Computed values

Ho5PbTe4 (#87) | r2SCAN+rVV10 | volume: 28.6 Å³ per atom